Computed values

crystal; theory; remark; log10 of the thermal desorption rate constant k_des in s⁻¹ at 200 °C; log10 of the thermal desorption rate constant k_des in s⁻¹ at 300 °C; log10 of the thermal desorption rate constant k_des in s⁻¹ at 400 °C
cyclo[C(CH2)CHCHCHCH] adsorbed on Al-terminated D023-ZrAl3(110); detailed balance with unit sticking on RPBE//rev-vdW-DF2; the same calculation in rev-vdW-DF2 missed its lab check on binding energies; 7.0; 8.7; 9.9
cyclo[CH₂CH₂CHCHCHCHCHCH] adsorbed on an Al/Cu-terminated η2-CuAl(001) slab (axes b < c < a); detailed balance with unit sticking on rev-vdW-DF2; this method missed its lab check on binding energies; -9.5; -4.6; -1.3
PF₃ on the Ni/Si-terminated NiSi(010) surface (b < a < c setting); detailed balance with unit sticking on RPBE//rev-vdW-DF2; the same calculation in rev-vdW-DF2 missed its lab check on binding energies; 12.1; 12.8; 13.2